{"compound": "rhombohedral Sn2TiHf2C2", "space_group": "R-3m, No. 166", "method": "r2SCAN meta-GGA", "G [GPa]": 82.1, "modulus of elasticity [GPa]": 205}
{"compound": "triclinic V2Ca2O7", "space_group": "P-1, No. 2", "method": "r2SCAN meta-GGA", "G [GPa]": 42, "modulus of elasticity [GPa]": 106}
{"compound": "RbNa2Al4Ti6N13", "space_group": "P-3m1", "method": "r2SCAN meta-GGA", "G [GPa]": 97, "modulus of elasticity [GPa]": 245}
{"compound": "orthorhombic CuNa2Sb", "space_group": "Cmcm, No. 63", "method": "r2SCAN+rVV10", "G [GPa]": 17, "modulus of elasticity [GPa]": 43}
{"compound": "tetragonal WNaO3", "space_group": "P4/mbm, No. 127", "method": "r2SCAN meta-GGA", "G [GPa]": 112, "modulus of elasticity [GPa]": 273}
{"compound": "tetragonal Co2FeTiSb2", "space_group": "P-4m2, No. 115", "method": "r2SCAN meta-GGA", "G [GPa]": 68, "modulus of elasticity [GPa]": 175}
{"compound": "AgBi6Zr6S19Cl5", "space_group": "P21/m", "method": "r2SCAN+rVV10", "G [GPa]": 12, "modulus of elasticity [GPa]": 31}
{"compound": "trigonal Ti4Cr2In2N5", "space_group": "P-3m1, No. 164", "method": "r2SCAN meta-GGA", "G [GPa]": 101, "modulus of elasticity [GPa]": 249}
{"compound": "monoclinic Hf19C12Te5", "space_group": "P2/m, No. 10", "method": "r2SCAN meta-GGA", "G [GPa]": 114, "modulus of elasticity [GPa]": 280}
{"compound": "tetragonal RuTi4O2", "space_group": "I4/mmm, No. 139", "method": "r2SCAN meta-GGA", "G [GPa]": 127, "modulus of elasticity [GPa]": 316}
{"compound": "ScFeP", "space_group": "P-62m", "method": "r2SCAN meta-GGA", "G [GPa]": 96, "modulus of elasticity [GPa]": 231}
{"compound": "β-ZnB4O7", "method": "r2SCAN meta-GGA", "G [GPa]": 137, "modulus of elasticity [GPa]": 346}